First-principles data

- Nb2MoVS8 (P-6m2), P substituting for S (site 2 of 4), 1 in 24: r2SCAN+D3(BJ)-ATM (remark: doubtful) total magnetic moment per cell 8.217 μB
- RbLiCrO4 (rubidium lithium chromium oxide) (P63, No. 173), substitutional mercury on the lithium site, 1 in 6: r2SCAN total magnetic moment per cell 1 μB, largest on-site spin moment 0.179 μB
- TlHSnF6 (P1, No. 1), substitutional antimony on the tin site, 1 in 4: WC total magnetic moment per cell 1 μB, largest on-site spin moment 0.347 μB
- GdSiO (C2/m, No. 12), neutral vacant silicon site, 24-atom cell: r2SCAN (remark: doubtful) total magnetic moment per cell 0.625 μB, largest on-site spin moment 6.916 μB
- triclinic CaGe2O5, substitutional rhenium on the germanium site (site 1 of 3), 1 in 8: PBEsol total magnetic moment per cell 3 μB
- SrBi2O4 (C2/m), Pd substituting for Bi (site 2 of 2), 12.5% Pd: rVV10 total magnetic moment per cell 1 μB, largest on-site spin moment 0.371 μB
- Ca2MgO3 (calcium magnesium oxide) (P-3m1, No. 164), substitutional copper on the magnesium site, 1 in 4: r2SCAN total magnetic moment per cell 1 μB, largest on-site spin moment 0.615 μB
- tungstenite (WS2) (P63/mmc, No. 194), substitutional cobalt on the tungsten site, 1 in 8: r2SCAN+D3(BJ) (remark: doubtful) total magnetic moment per cell 3.001 μB
- HgO (P3221), Co substituting for Hg, 8.33% Co: rVV10 (remark: doubtful: the moment doesn't fit the electron count, so bands are partly filled on this k-mesh) total magnetic moment per cell 3.261 μB, largest on-site spin moment 2.449 μB
- Rh-Pt-Zn compound RhPt2Zn (I4/mmm, No. 139), neutral vacant platinum site, 32-atom cell: PBEsol (remark: doubtful) total magnetic moment per cell 0.000 μB
- BaNiO3 (barium nickel oxide) (P63mc, No. 186), substitutional titanium on the barium site, 1 in 6: PBEsol total magnetic moment per cell 1.998 μB, largest on-site spin moment 0.437 μB
- CuHg2GaSe4 (I-42m), neutral Cu-on-Ga antisite, 32-atom cell: LDA (remark: doubtful) total magnetic moment per cell 0.235 μB, largest on-site spin moment 0.023 μB
- Al4Sb3P (P-43m, No. 215), neutral vacant aluminum site, 32-atom cell: r2SCAN (remark: doubtful: the moment doesn't fit the electron count, so bands are partly filled on this k-mesh) total magnetic moment per cell 1.817 μB, largest on-site spin moment 0.154 μB
- Ba3NiO4 (barium nickel oxide) (R-3c, No. 167), substitutional potassium on the barium site, 1 in 12: r2SCAN+rVV10 total magnetic moment per cell 9 μB, largest on-site spin moment 1.525 μB
- RbUO3 (rubidium uranium oxide) (Pm-3m, No. 221), substitutional cesium on the rubidium site, 1 in 8: r2SCAN total magnetic moment per cell 8 μB, largest on-site spin moment 1.087 μB
- orthorhombic MoO3, substitutional manganese on the molybdenum site, 12.5% Mn: rVV10 total magnetic moment per cell 1 μB, largest on-site spin moment 0.668 μB
- cubic BaSi2, substitutional zirconium on the barium site, 1 in 8: PBEsol (remark: doubtful) total magnetic moment per cell 0.510 μB, largest on-site spin moment 0.168 μB
- InAl3P4 (indium aluminum phosphide) (R3m, No. 160), neutral vacant phosphorus site (site 3 of 4), 32-atom cell: HSE06 (remark: doubtful) total magnetic moment per cell 0.500 μB, largest on-site spin moment 0.038 μB
- BaH4O3 (Pmc21, No. 26), neutral vacant hydrogen site (site 3 of 3), 32-atom cell: PBEsol total magnetic moment per cell 1 μB, largest on-site spin moment 0.282 μB
- MgSe (magnesium selenide) (R3m, No. 160), substitutional phosphorus on the selenium site (site 3 of 3), 1 in 12: PBEsol total magnetic moment per cell 1 μB, largest on-site spin moment 0.416 μB
- ZnBiInS4 (zinc bismuth indium sulfide) (Imma, No. 74), neutral vacant zinc site, 28-atom cell: PBEsol (remark: doubtful: the moment doesn't fit the electron count, so bands are partly filled on this k-mesh) total magnetic moment per cell 0.558 μB, largest on-site spin moment 0.042 μB
- CuSiO3 (Pmma), Sc substituting for Cu, 25% Sc: optB86b-vdW (remark: not the ground state; doubtful: the cell isn't fully relaxed) total magnetic moment per cell 2 μB, largest on-site spin moment 0.571 μB
- La2TaNbO8 (lanthanum tantalum niobium oxide) (C2, No. 5), substitutional arsenic on the oxygen site (site 1 of 4), 1 in 16: PBEsol+SOC total magnetic moment per cell 0.995 μB, largest on-site spin moment 0.329 μB, max. abs. orbital moment on a single atom 0.026 μB
- B1 YN, substitutional cerium on the yttrium site, 1 in 16: PBEsol (remark: doubtful) total magnetic moment per cell 0.163 μB, largest on-site spin moment 0.033 μB
- CaTi2O4-type MgAl2O4, substitutional sodium on the magnesium site, 1 in 6: r2SCAN total magnetic moment per cell 1 μB, largest on-site spin moment 0.302 μB
- Rb-Sn-Bi compound RbSnBi (P63mc, No. 186), substitutional gallium on the tin site, 1 in 8: mBEEF (remark: doubtful: the moment doesn't fit the electron count, so bands are partly filled on this k-mesh) total magnetic moment per cell 0.778 μB, largest on-site spin moment 0.115 μB
- YBiO3 (yttrium bismuth oxide) (R3c, No. 161), substitutional bromine on the oxygen site, 8.33% Br: LAK total magnetic moment per cell 1 μB, largest on-site spin moment 0.381 μB
- Ba2TiSnO6 (barium titanium tin oxide) (Fm-3m, No. 225), neutral titanium self-interstitial, 40-atom cell: r2SCAN total magnetic moment per cell 2 μB
- SrTeO4 (C2/c, No. 15), neutral strontium on the tellurium site, 24-atom cell: r2SCAN total magnetic moment per cell 4 μB
- Cs-Au-Ag compound Cs4Au3Ag (Pmm2, No. 25), neutral vacant cesium site (next to 7 Au), 32-atom cell: r2SCANh (remark: doubtful) total magnetic moment per cell 1 μB
- Sn3S5Se, substitutional phosphorus on the sulfur site (site 2 of 2) in a sheet, 1 in 20: r2SCAN+D3(BJ) total magnetic moment per cell 1 μB, largest on-site spin moment 0.298 μB
- scheelite-type SrMoO4, substitutional gadolinium on the strontium site, 1 in 4: PBEsol (remark: doubtful) total magnetic moment per cell 6.776 μB, largest on-site spin moment 6.819 μB